Calculations on In6P3NSb2 (P3m1, no. 156) with GGA-PBEsol yield an energy of formation of 0.03 eV per atom.

Calculations on L12 FePd3 (Pm-3m) (at 2.5 GPa) with HSE06 hybrid DFT yield a theoretical band gap of 0.00 eV. Measurements on FePd3 (Pm-3m) at ambient pressure find a band gap of 0 eV (a metal, no gap).